DFT results

crystal & space group & system & theory & remark & result & lab value \\
\hline
Zn2Cd2SSe2Te & P1 & - & r²SCAN & - & formation energy from the elements -0.75 eV per atom & - \\
NaSrLaBr6 & P3 & - & HSE06 & - & calculated energy gap 5.17 eV & - \\
RuNiCuGa & F-43m & - & optB88-vdW & - & formation energy from the elements -0.04 eV per atom & - \\
Ag2O & Fm-3m & - & optB88-vdW & - & calculated energy gap 0.00 eV & Ag2O (Pn-3m): band gap 1.2 eV (approximate value) \\
HfWGaC & P-3m1 & - & r²SCAN & - & ρph(300 K) in the ab plane 32.37 μΩ cm; ρc (phonon-limited, 300 K) 112.2 μΩ cm; electron-phonon coupling parameter 0.593; electron mean free path (EMFP) at 300 K 6.200 nm & - \\
K2NiF4-type dicalcium silicate & - & shear strain of +4.5% between the [001] and [100] directions & PBEsol & - & energy relative to the unstrained structure 7.012 meV per atom; τ_shear 4.736 GPa & - \\
HgY & Pm-3m & - & LDA & - & average DOS within approximately ±0.2 eV of the Fermi level 1.223 states/eV per atom; average vF 3.115 10⁵ m/s; isotropic shear modulus μ (Hill approximation) 26.33 GPa; modulus of elasticity (Hill average) 71.28 GPa; elastic stiffness constant C11 100.3 GPa; elastic stiffness constant C12 71.53 GPa & - \\
double perovskite Ba2HoSbO6 & - & (001)-plane biaxial strain: -1.5% & PBE0-1/3 & not the ground state & magnetization M 0.40 μB per atom & - \\